First-principles data

Within r2SCAN + dilute-defect thermodynamics with r2SCAN vibrations, Si on Ni's site in NiSi2 (space group Fm-3m) (remark: not checked against measurements; which defect holds an off-stoichiometry is unsure) is found to have a log10 of the equilibrium defect concentration per lattice site at 400 °C in the stoichiometric crystal of -7.1, a base-10 logarithm of the equilibrium number of defects per lattice site at 400 °C in off-stoichiometric material with 0.2 at.% excess nickel of -11.8 and a base-10 logarithm of the equilibrium number of defects per lattice site at 400 °C in off-stoichiometric material with 0.2 at.% excess silicon of -3.7.

Within r2SCAN ΔSCF, interstitial Ta in monoclinic HfO2 (space group P21/c) (charge -1, atom: Ta with 6 O at 2.09 to 2.34 Å and 4 Hf at 2.61 to 2.85 Å, part of the defect) (remark: such values missed their lab check, which had only other elements; the frozen core may make Ta's shifts 10 to 20% too large) is found to have a ΔEB(Ta 4f) relative to Ta_Hf (q = +1) of -5.80 eV, an initial-state Ta 4f binding-energy shift with respect to the Ta_Hf defect with charge +1 of -4.83 eV and a final-state contribution to the Ta 4f core-level shift relative to Ta on the Hf site in charge state +1 of -0.97 eV.